DFT results

When Nb3Se2 (space group I4/mmm) is calculated with r2SCAN+rVV10, the shear elastic modulus is 46 GPa and the modulus of elasticity in tension is 116 GPa.
When cobalt dioxide(10-1) surface (space group C2/m) is calculated with r2SCAN+U, the adsorption energy for CO bound to a cationic metal or metalloid centre is -0.87 eV.
We ran r2SCAN meta-GGA on HfTaV4 (space group P4/mmm) and found that its maximum magnetic moment on an individual atom is 1.87 Bohr magnetons, its μ_0M is 0.00 T and its absolute DOS spin polarization at E_F is 0.00 %.
When the (510) surface of CdIn4Sb4S (space group Cm) is calculated with r2SCAN+rVV10, the surface energy per unit area is 0.53 J m⁻².
When ZrCr2Al20 (space group Fd-3m) is calculated with r2SCAN meta-GGA, the maximum magnetic moment on an individual atom is 1.70 Bohr magnetons, the μ_0M is 0.10 T, the absolute DOS spin polarization at E_F is 9 % and the energy of the lowest non-ferromagnetic order relative to the ferromagnetic state is 63 meV per magnetic atom.
We ran r2SCAN meta-GGA on a B interstitial in ZrNi2Si2 (space group I4/mmm) and found that its B binding energy (one added atom) is -1.82 eV, its excess volume of the cell with one added B atom over the pristine cell is 8.1 Å³ and its difference in total cell magnetic moment (with minus without one interstitial B atom) is 0.00 Bohr magnetons.
When CsTmCdSe3(150) surface (space group Cmcm) is calculated with r2SCAN+rVV10, the surface energy per unit area is 0.44 J m⁻².
When zirconium monogermanide(001) surface (space group Pnma) is calculated with r2SCAN+rVV10, the surface energy per unit area is 1.65 J m⁻².
We ran r2SCAN meta-GGA on Zr8Nb7InC16 (space group P-1) and found that its magnetic moment per atom is 0.00 μB per atom.
When HgAs2O6 (space group P-31m) is calculated with G0W0@r2SCAN, the one-shot GW band gap is 3.12 eV.
When delta-potassium hexafluoroaluminate is calculated with r2SCAN+rVV10, the ρ is 2.80 g/cm^3, the E_compound − E_competing phases is 22 meV/atom and the cohesive energy of the solid is 4.64 eV atom⁻¹.
We ran r2SCAN, harmonic on HfZr4O (space group C2/c) (element: O) and found that its r2SCAN frequency of the lowest optical mode at Γ (negative values denote imaginary frequencies) is 78 cm-1, its ω_max(Γ) (r2SCAN, no LO-TO splitting) is 443 cm-1, its lowest r2SCAN vibrational frequency among modes that double the unit cell (negative for an imaginary mode) is 58 cm-1, its r²SCAN minimum phonon frequency (negative if imaginary, otherwise set to 0) is 0 cm-1, its r²SCAN maximum phonon frequency ω_max is 443 cm-1 and its phonon DOS centroid (r2SCAN) is 192 cm-1.